{"compound": "VFeCoGa", "space_group": "#216", "method": "PBEsol", "volume [Å³ per atom]": 11.4}